DFT results

* YCu$_2$Zn$_3$ (space group P6/mmm), Gd at the Y position, 1 in 6: PET-OMat-S (machine-learned potential) substitution energy 0.09 eV